DFT results

Q: What does MACE-MPA-0 (machine-learned potential) give for EuBi2O4I [P4/mmm]?
A: The lowest Γ-point phonon frequency excluding acoustic modes (imaginary reported as negative) is 26.81 1/cm.